Relaxed structures from a DFT study of Cu on Ga's site at the threading screw (c-type) dislocation in GaN (P63mc)

They can include metastable forms and reference structures, such as a clean host or a free molecule. Learned potentials proposed many of the starting structures, and made any amorphous part.

The defect in the dipole's cell (CuGa335N336, charge -1, net moment 1 μB), relaxed in r2SCAN:
672
Lattice="17.5781 -19.2567 2.5678 20.6375 19.2567 -2.5087 0 0 10.3674" pbc="T T T"
N 15.38 13.295 -1.382
N 16.967 10.533 -1.334
N 23.311 10.566 -1.307
N 24.892 13.332 -1.294
N 20.137 10.553 -1.242
N 18.542 13.314 -1.184
N 21.717 13.327 -1.16
N 23.286 16.096 -0.99
Ga 13.752 8.696 -0.911
Ga 26.522 8.729 -0.901
N 20.108 16.087 -0.943
Ga 15.346 11.451 -0.793
Ga 15.349 5.948 -0.655
Ga 24.928 5.985 -0.693
Ga 16.944 8.701 -0.68
Ga 23.331 8.727 -0.674
Ga 24.924 11.477 -0.737
Ga 20.138 8.716 -0.599
Ga 18.534 11.461 -0.615
Ga 21.729 11.471 -0.598
Ga 16.927 14.211 -0.565
Ga 18.548 5.961 -0.509
Ga 21.742 5.972 -0.518
Ga 20.12 14.215 -0.457
Ga 23.316 14.223 -0.51
Ga 23.349 3.23 -0.356
Ga 16.961 3.211 -0.325
Ga 20.157 3.222 -0.279
N 4.244 3.238 -0.249
Ga 18.504 16.959 -0.235
Ga 21.694 16.966 -0.223
Ga 12.2 0.462 0.022
Ga 15.391 0.467 -0.006
Ga 18.579 0.469 0.006
Ga 21.756 0.48 0.016
Ga 24.929 0.483 -0.006
N 32.801 3.213 -0.008
N 7.492 3.227 0.062
N 9.262 0.386 0.236
Ga 2.625 2.287 0.233
Ga 23.404 -2.266 0.386
Ga 5.824 2.285 0.355
Ga 34.442 2.262 0.381
N 28.261 -3.2 0.499
Ga 13.83 -2.282 0.483
N 9.052 5.946 0.506
N 31.232 5.975 0.459
Ga 26.583 -2.239 0.628
Ga 31.231 2.237 0.631
N 29.588 3.225 0.614
N 10.62 8.698 0.702
N 29.657 8.737 0.723
Ga 24.984 -5.022 0.792
N 8.948 -3.142 0.775
N 10.739 3.211 0.811
Ga 32.862 5.014 0.836
N 7.429 -5.92 0.915
Ga 12.246 -5.021 0.906
Ga 10.635 -2.243 0.937
Ga 9.049 2.384 0.875
Ga 7.392 5.029 0.876
N 28.065 5.973 0.903
N 12.223 5.941 0.976
N 13.794 8.693 1.045
Ga 10.651 -7.767 1.135
Ga 26.569 -7.787 1.088
N 26.485 8.736 1.055
Ga 28.152 -5.009 1.201
N 31.389 -3.182 1.158
Ga 8.986 7.776 1.155
N 15.392 11.437 1.161
N 24.897 11.5 1.218
N 5.81 -3.161 1.314
N 26.506 3.175 1.308
Ga 29.707 5.019 1.29
N 15.375 5.918 1.302
N 24.907 5.957 1.262
N 16.966 8.686 1.274
N 23.314 8.723 1.281
N 18.552 11.466 1.339
Ga 9.062 -4.982 1.359
N 13.803 3.135 1.441
Ga 10.583 5.022 1.394
N 18.556 5.932 1.446
N 21.734 5.947 1.437
N 20.139 8.707 1.355
N 21.724 11.482 1.356
N 16.972 14.227 1.39
N 23.305 14.254 1.445
Ga 7.477 -7.769 1.49
Ga 29.741 -7.794 1.455
N 34.512 -3.169 1.529
Ga 29.742 -2.216 1.539
Ga 12.164 7.784 1.542
Ga 28.114 7.801 1.527
N 20.133 14.239 1.497
N 16.977 3.164 1.632
N 23.341 3.18 1.602
Ga 31.326 -5.039 1.696
N 7.16 -0.37 1.664
N 28.268 0.279 1.7
Ga 28.131 2.203 1.726
N 20.161 3.177 1.677
Ga 13.756 10.534 1.654
Ga 26.521 10.566 1.707
N 18.539 16.995 1.719
N 21.706 17.003 1.732
Ga 5.873 -5.03 1.781
N 4.158 -0.389 1.807
Ga 26.539 5.043 1.787
Ga 15.349 7.78 1.843
Ga 24.933 7.806 1.835
Ga 7.393 -2.252 1.888
N 1.013 -0.408 1.856
N 32.859 -0.377 1.877
N 36.053 -0.409 1.925
Ga 13.755 5.026 1.871
Ga 16.95 10.526 1.897
Ga 23.332 10.559 1.922
Ga 15.366 13.254 1.851
Ga 24.925 13.319 1.933
N 12.253 0.289 1.978
N 15.418 0.394 1.951
N 18.595 0.417 1.963
N 21.784 0.422 1.974
N 24.991 0.403 1.958
Ga 18.547 7.789 1.998
Ga 21.741 7.802 1.996
Ga 20.139 10.547 1.988
Ga 18.536 13.289 2.046
N 29.56 -0.311 2.071
Ga 12.233 2.218 2.057
Ga 16.955 5.04 2.099
Ga 23.347 5.053 2.07
Ga 21.728 13.303 2.069
Ga 4.242 -2.279 2.188
Ga 32.889 -2.295 2.164
N 2.614 2.351 2.189
Ga 20.153 5.048 2.159
Ga 23.315 16.058 2.237
N 15.389 -16.031 2.303
N 18.604 -16.025 2.251
N 17.021 -2.337 2.281
N 20.215 -2.327 2.265
N 23.421 -2.327 2.348
Ga 8.804 0.342 2.311
Ga 15.387 2.287 2.319
Ga 24.958 2.301 2.258
N 34.436 2.341 2.341
N 5.801 2.379 2.305
Ga 20.117 16.044 2.284
N 13.84 -2.36 2.435
Ga 18.574 2.299 2.397
Ga 21.766 2.305 2.391
N 16.998 -13.291 2.501
N 20.209 -13.287 2.512
N 18.617 -5.071 2.487
N 21.816 -5.065 2.539
N 13.787 -13.291 2.646
N 18.608 -10.55 2.606
N 17.012 -7.812 2.63
N 20.214 -7.808 2.62
N 15.422 -5.078 2.584
N 26.657 -2.369 2.612
Ga 2.592 0.461 2.59
Ga 5.712 0.473 2.585
N 31.223 2.418 2.623
N 23.423 -13.293 2.694
N 15.403 -10.552 2.681
N 21.815 -10.549 2.687
N 25.012 -5.061 2.749
Ga 17.014 -0.453 2.702
Ga 20.197 -0.445 2.704
Ga 23.395 -0.432 2.732
Ga 26.631 -0.438 2.723
Ga 34.459 0.44 2.691
Ga 31.335 0.537 2.693
Ga 37.64 0.452 2.668
Ga 17.004 -16.975 2.802
N 13.815 -7.812 2.792
N 23.414 -7.806 2.761
Ga 13.85 -0.459 2.754
N 8.962 2.268 2.83
N 7.421 5.058 2.83
N 32.845 5.079 2.793
N 25.016 -10.556 2.922
N 12.202 -10.532 2.902
N 12.234 -5.088 2.859
N 10.68 -2.42 2.898
N 26.603 -7.808 3.044
Ga 18.625 -3.2 2.98
Ga 21.816 -3.188 3.018
Ga 4.197 3.211 2.978
Ga 15.41 -14.23 3.121
Ga 18.602 -14.223 3.059
Ga 21.79 -14.222 3.149
N 10.61 -7.767 3.092
Ga 15.45 -3.208 3.068
Ga 10.718 -0.534 3.107
N 9.032 7.764 3.113
Ga 17.014 -11.473 3.235
Ga 20.2 -11.467 3.241
Ga 17.032 -5.96 3.204
Ga 20.214 -5.95 3.185
N 28.204 -5.08 3.159
Ga 25.014 -3.17 3.198
Ga 32.859 3.196 3.214
N 29.631 5.041 3.249
Ga 15.431 -8.72 3.339
Ga 18.615 -8.713 3.257
Ga 21.799 -8.708 3.327
Ga 23.395 -5.944 3.318
N 9.009 -4.989 3.321
Ga 7.375 3.178 3.274
Ga 13.825 -11.472 3.381
Ga 23.384 -11.47 3.406
N 7.432 -7.75 3.448
N 29.787 -7.807 3.412
Ga 13.856 -5.972 3.382
Ga 12.305 -3.239 3.364
N 10.628 4.97 3.356
Ga 24.976 -8.714 3.544
N 29.93 -2.514 3.485
N 12.205 7.75 3.5
N 28.068 7.801 3.485
Ga 12.24 -8.703 3.565
Ga 26.558 -5.956 3.616
N 31.417 -5.096 3.646
N 13.79 10.527 3.61
Ga 10.649 -11.466 3.669
Ga 10.655 -5.932 3.723
N 5.842 -4.978 3.74
Ga 28.184 -3.242 3.716
N 27.95 2.234 3.737
N 26.462 5.045 3.742
Ga 8.979 5.924 3.731
Ga 31.283 5.944 3.683
N 26.486 10.569 3.663
N 7.426 -2.171 3.847
Ga 29.608 3.201 3.826
N 13.798 4.985 3.829
N 15.378 7.763 3.799
N 24.895 7.806 3.79
N 15.373 13.304 3.804
Ga 9.063 -8.694 3.893
Ga 28.15 -8.717 3.877
N 21.725 7.796 3.949
Ga 10.573 8.699 3.929
Ga 29.701 8.72 3.95
N 16.964 10.536 3.851
N 20.136 10.554 3.942
N 23.311 10.566 3.876
N 24.892 13.332 3.89
Ga 29.746 -5.972 4.044
Ga 9.078 -3.164 3.979
N 12.244 2.177 4.002
Ga 10.567 3.137 4.004
N 23.307 5.038 4.024
N 18.553 7.78 3.951
N 18.539 13.317 4.001
N 21.716 13.327 4.024
Ga 7.476 -5.929 4.142
N 32.974 -2.266 4.115
N 4.25 -2.232 4.144
Ga 29.724 -0.73 4.127
N 16.969 5.011 4.053
N 20.142 5.027 4.113
Ga 28.105 5.969 4.135
N 24.869 2.273 4.21
Ga 12.156 5.931 4.203
N 20.105 16.087 4.241
N 23.285 16.095 4.194
N 15.386 2.247 4.273
N 21.731 2.274 4.345
Ga 13.751 8.699 4.272
Ga 26.521 8.728 4.284
Ga 31.378 -3.311 4.419
N 18.563 2.265 4.351
Ga 15.342 11.456 4.392
Ga 24.923 11.477 4.446
Ga 5.891 -3.175 4.539
N 2.638 0.5 4.543
N 5.844 0.534 4.518
Ga 26.508 3.243 4.519
Ga 15.348 5.949 4.528
Ga 24.926 5.983 4.489
Ga 16.942 8.704 4.504
Ga 23.331 8.727 4.51
N 34.483 0.481 4.647
N 37.663 0.491 4.623
Ga 20.137 8.717 4.585
Ga 18.532 11.463 4.569
Ga 21.728 11.471 4.586
Ga 16.924 14.215 4.62
N 13.78 -0.507 4.711
N 16.983 -0.49 4.657
N 20.165 -0.483 4.659
N 23.322 -0.481 4.686
N 26.408 -0.493 4.697
N 31.3 0.422 4.659
Ga 13.747 3.199 4.663
Ga 18.546 5.962 4.675
Ga 21.739 5.975 4.666
Ga 20.119 14.216 4.727
Ga 23.316 14.223 4.674
N 16.999 -16.917 4.759
Ga 34.51 -3.225 4.754
Ga 23.336 3.237 4.83
N 18.606 -3.226 4.936
Ga 7.504 -0.403 4.902
Ga 28.009 0.511 4.898
N 4.245 3.238 4.935
Ga 16.96 3.212 4.858
Ga 20.152 3.223 4.905
Ga 18.5 16.96 4.95
N 18.602 -14.176 5.014
N 15.397 -3.23 5.024
N 21.812 -3.223 4.976
Ga 4.251 -0.449 5.04
Ga 21.693 16.966 4.961
N 15.402 -14.181 5.076
N 21.799 -14.168 5.103
N 20.217 -5.964 5.14
Ga 1.046 -0.46 5.084
Ga 32.875 -0.497 5.097
N 10.466 -0.405 5.089
N 17.006 -11.443 5.189
N 20.208 -11.439 5.195
N 18.612 -8.704 5.211
N 17.009 -5.966 5.159
N 25.023 -3.219 5.159
Ga 36.072 -0.473 5.152
Ga 12.2 0.462 5.206
Ga 15.391 0.467 5.178
Ga 18.578 0.47 5.191
Ga 21.752 0.481 5.199
Ga 24.9 0.506 5.173
N 7.493 3.227 5.245
N 32.809 3.214 5.175
N 13.804 -11.442 5.336
N 15.406 -8.704 5.294
N 21.817 -8.706 5.281
N 13.799 -5.96 5.339
N 23.424 -5.965 5.275
N 12.17 -3.203 5.328
N 23.411 -11.451 5.361
N 9.263 0.386 5.42
Ga 2.627 2.287 5.417
Ga 15.405 -16.062 5.528
Ga 18.594 -16.052 5.479
N 12.2 -8.697 5.521
N 25.018 -8.721 5.501
Ga 17.015 -2.283 5.509
Ga 20.205 -2.278 5.493
Ga 5.824 2.285 5.539
N 10.608 -11.457 5.626
N 26.622 -5.961 5.575
Ga 23.394 -2.262 5.575
Ga 34.449 2.261 5.563
N 31.233 5.974 5.64
Ga 17.007 -13.304 5.729
Ga 20.191 -13.297 5.74
N 10.592 -5.931 5.683
Ga 18.617 -5.033 5.717
N 28.25 -3.172 5.677
Ga 13.829 -2.282 5.666
N 9.052 5.947 5.69
Ga 18.607 -10.545 5.836
N 9.02 -8.694 5.849
N 28.199 -8.731 5.834
Ga 20.208 -7.786 5.849
Ga 15.43 -5.037 5.815
Ga 21.805 -5.026 5.768
Ga 26.569 -2.218 5.809
Ga 31.246 2.235 5.81
N 29.584 3.219 5.779
Ga 13.825 -13.304 5.872
Ga 23.375 -13.303 5.921
Ga 15.422 -10.548 5.91
Ga 21.793 -10.543 5.916
Ga 17.021 -7.791 5.86
N 10.62 8.701 5.885
N 29.656 8.736 5.906
Ga 13.834 -7.79 6.022
Ga 23.394 -7.784 5.99
N 29.79 -5.956 6.001
Ga 24.986 -5.01 5.977
N 8.947 -3.143 5.958
N 10.739 3.212 5.995
Ga 32.865 5.015 6.02
Ga 24.979 -10.554 6.149
Ga 12.237 -10.544 6.128
N 7.428 -5.921 6.099
Ga 12.245 -5.021 6.09
Ga 10.635 -2.243 6.121
Ga 9.05 2.384 6.059
Ga 7.393 5.03 6.06
N 28.063 5.97 6.09
N 12.223 5.942 6.16
N 13.793 8.696 6.228
N 26.484 8.736 6.239
Ga 10.65 -7.769 6.319
Ga 26.569 -7.781 6.272
Ga 8.986 7.778 6.338
N 15.387 11.447 6.345
Ga 28.149 -4.99 6.38
N 31.36 -3.157 6.356
N 24.899 5.964 6.444
N 24.897 11.5 6.402
Ga 9.062 -4.983 6.543
N 5.809 -3.162 6.498
N 26.474 3.191 6.469
Ga 29.713 5.022 6.468
N 15.374 5.919 6.485
N 16.964 8.689 6.458
N 20.138 8.709 6.539
N 23.312 8.726 6.464
N 18.55 11.468 6.523
N 21.722 11.484 6.539
Ga 29.738 -7.787 6.638
N 13.803 3.136 6.625
Ga 10.583 5.023 6.578
N 18.554 5.933 6.63
N 21.732 5.949 6.621
N 16.968 14.233 6.574
N 23.304 14.255 6.629
Ga 7.476 -7.77 6.674
N 34.504 -3.164 6.712
Ga 29.712 -2.173 6.748
Ga 12.164 7.786 6.725
Ga 28.114 7.801 6.712
N 20.131 14.24 6.681
N 7.16 -0.37 6.848
N 16.976 3.164 6.816
N 23.336 3.182 6.788
Ga 13.755 10.537 6.837
Ga 31.316 -5.028 6.88
N 28.223 0.387 6.869
N 20.158 3.178 6.861
Ga 26.521 10.566 6.891
N 18.534 16.997 6.903
N 21.704 17.003 6.916
Ga 5.873 -5.03 6.965
N 1.012 -0.408 7.04
N 4.158 -0.39 6.991
Ga 28.123 2.33 6.964
Ga 26.526 5.053 6.973
Ga 15.348 7.782 7.027
Ga 24.93 7.811 7.02
Ga 15.357 13.266 7.033
Ga 7.393 -2.252 7.072
N 32.844 -0.366 7.071
N 36.049 -0.408 7.111
N 15.418 0.394 7.134
N 18.596 0.417 7.147
N 25 0.405 7.143
Ga 13.754 5.027 7.055
Ga 16.947 10.53 7.08
Ga 23.331 10.561 7.106
Ga 24.924 13.319 7.117
N 12.253 0.289 7.162
N 21.786 0.422 7.157
Ga 12.233 2.219 7.241
Ga 18.546 7.791 7.181
Ga 21.74 7.804 7.18
Ga 20.137 10.549 7.172
Ga 18.533 13.292 7.229
Ga 32.881 -2.284 7.349
N 29.476 -0.256 7.289
Ga 16.955 5.041 7.282
Ga 20.151 5.049 7.343
Ga 23.344 5.055 7.256
Ga 21.726 13.305 7.253
N 18.606 -16.024 7.435
Ga 4.242 -2.279 7.371
N 20.216 -2.327 7.449
Ga 24.954 2.306 7.447
N 2.615 2.35 7.373
Ga 23.313 16.059 7.42
N 15.393 -16.03 7.486
N 17.022 -2.336 7.464
N 23.422 -2.323 7.533
Ga 8.804 0.342 7.495
Ga 15.387 2.287 7.503
N 34.442 2.344 7.523
N 5.802 2.379 7.488
Ga 20.114 16.046 7.468
N 13.84 -2.36 7.618
Ga 18.573 2.299 7.581
Ga 21.764 2.306 7.576
N 16.999 -13.29 7.684
N 20.21 -13.286 7.695
N 18.617 -5.07 7.671
N 21.817 -5.063 7.723
N 13.789 -13.29 7.829
N 18.608 -10.549 7.79
N 17.012 -7.812 7.814
N 20.215 -7.807 7.803
N 15.422 -5.078 7.768
N 26.663 -2.338 7.777
Ga 2.591 0.461 7.774
Ga 5.712 0.473 7.769
N 31.235 2.423 7.799
N 23.424 -13.292 7.878
N 15.403 -10.551 7.864
N 21.815 -10.548 7.871
N 23.416 -7.802 7.945
N 25.016 -5.049 7.931
Ga 13.85 -0.459 7.938
Ga 17.015 -0.452 7.885
Ga 20.199 -0.444 7.889
Ga 23.4 -0.429 7.92
Ga 34.451 0.443 7.876
Ga 31.297 0.539 7.886
Ga 37.638 0.452 7.853
Ga 17.007 -16.975 7.985
N 13.814 -7.813 7.976
N 12.234 -5.088 8.042
Ga 26.629 -0.409 8.006
N 8.963 2.268 8.014
N 7.421 5.057 8.013
N 32.851 5.082 7.976
N 25.017 -10.554 8.105
N 12.202 -10.533 8.085
N 10.68 -2.42 8.081
Ga 18.603 -14.222 8.243
N 26.604 -7.801 8.228
Ga 18.626 -3.199 8.164
Ga 21.818 -3.186 8.204
Ga 4.198 3.21 8.161
Ga 15.412 -14.229 8.304
Ga 21.791 -14.221 8.333
N 10.61 -7.767 8.276
N 28.205 -5.062 8.339
Ga 15.45 -3.208 8.251
Ga 10.718 -0.534 8.291
N 9.032 7.762 8.296
Ga 17.014 -11.472 8.418
Ga 20.201 -11.466 8.425
Ga 18.616 -8.712 8.441
Ga 17.032 -5.96 8.388
Ga 20.216 -5.949 8.369
Ga 25.024 -3.154 8.387
Ga 32.867 3.198 8.396
N 29.653 5.07 8.425
Ga 15.431 -8.72 8.523
Ga 21.8 -8.706 8.51
Ga 23.4 -5.939 8.501
N 9.009 -4.989 8.504
Ga 12.305 -3.239 8.547
Ga 7.375 3.177 8.457
N 10.628 4.969 8.54
Ga 13.825 -11.472 8.564
Ga 23.384 -11.468 8.59
N 7.432 -7.75 8.632
N 29.786 -7.8 8.595
Ga 13.856 -5.972 8.566
Ga 12.24 -8.703 8.748
Ga 24.977 -8.711 8.728
N 29.907 -2.425 8.697
N 12.206 7.748 8.684
N 28.069 7.806 8.669
Ga 26.56 -5.948 8.799
N 31.406 -5.073 8.828
N 13.793 10.523 8.793
N 26.487 10.57 8.847
Ga 10.65 -11.465 8.851
Ga 10.655 -5.932 8.906
N 5.841 -4.978 8.923
Ga 28.186 -3.226 8.903
N 28.005 2.358 8.866
N 26.461 5.056 8.927
Ga 8.979 5.923 8.914
Ga 31.296 5.961 8.868
N 7.426 -2.171 9.031
Ga 29.652 3.241 9.028
N 13.799 4.984 9.013
N 15.379 7.761 8.982
N 24.894 7.809 8.974
Ga 9.062 -8.694 9.076
Ga 28.151 -8.713 9.06
N 18.555 7.778 9.134
N 21.726 7.794 9.133
Ga 10.574 8.696 9.113
Ga 29.703 8.723 9.133
Ga 29.744 -5.965 9.229
Ga 9.078 -3.164 9.163
N 12.245 2.177 9.186
Ga 10.568 3.137 9.188
N 16.971 5.011 9.237
N 23.31 5.035 9.209
Ga 7.476 -5.929 9.325
N 32.969 -2.254 9.296
N 4.248 -2.232 9.327
N 20.144 5.026 9.297
Ga 28.111 5.972 9.314
Ga 29.593 -0.634 9.403
N 24.893 2.27 9.4
Ga 12.157 5.93 9.387
N 15.388 2.247 9.457
N 18.565 2.265 9.535
N 21.737 2.274 9.529
Ga 31.362 -3.281 9.592
Ga 5.891 -3.175 9.722
N 2.634 0.5 9.727
N 5.843 0.533 9.702
Ga 26.535 3.247 9.711
N 16.983 -0.49 9.84
N 20.166 -0.482 9.843
N 34.459 0.483 9.831
N 37.654 0.491 9.807
Ga 13.748 3.199 9.847
N 17.001 -16.917 9.942
Ga 34.502 -3.219 9.939
N 26.393 -0.59 9.928
N 13.78 -0.507 9.894
N 23.324 -0.48 9.872
N 31.236 0.432 9.855
Cu 27.845 0.718 10.002
N 18.607 -3.226 10.12
Ga 7.503 -0.403 10.086
N 18.603 -14.176 10.197
N 15.398 -3.229 10.208
N 21.814 -3.224 10.161
Ga 4.249 -0.449 10.224
N 15.404 -14.18 10.26
N 21.8 -14.169 10.286
N 17.01 -5.965 10.343
N 20.217 -5.964 10.324
N 25.024 -3.242 10.346
Ga 1.041 -0.46 10.267
Ga 32.84 -0.493 10.273
Ga 36.057 -0.47 10.333
N 10.466 -0.405 10.272
N 17.007 -11.442 10.373
N 20.208 -11.44 10.378
N 18.612 -8.704 10.394
N 23.411 -11.453 10.544
N 13.806 -11.439 10.519
N 15.407 -8.703 10.477
N 21.816 -8.708 10.464
N 13.8 -5.958 10.522
N 23.421 -5.973 10.458
N 12.17 -3.202 10.511
Ga 15.408 -16.061 10.712
Ga 18.595 -16.052 10.663
N 12.203 -8.693 10.704
N 25.017 -8.724 10.684
Ga 17.016 -2.283 10.693
Ga 20.208 -2.278 10.676
N 10.614 -11.445 10.808
N 26.623 -5.97 10.758
Ga 17.008 -13.303 10.913
Ga 20.191 -13.297 10.924
N 10.592 -5.929 10.866
Ga 18.617 -5.033 10.9
Ga 18.607 -10.545 11.02
N 9.021 -8.691 11.033
N 28.2 -8.735 11.018
Ga 17.021 -7.79 11.044
Ga 20.208 -7.786 11.033
Ga 15.431 -5.036 10.998
Ga 21.806 -5.027 10.951
Ga 13.829 -13.301 11.056
Ga 23.375 -13.304 11.104
Ga 15.424 -10.546 11.094
Ga 21.793 -10.544 11.1
Ga 13.836 -7.787 11.206
Ga 23.392 -7.788 11.173
N 29.796 -5.966 11.186
Ga 24.979 -10.556 11.333
Ga 12.241 -10.538 11.313
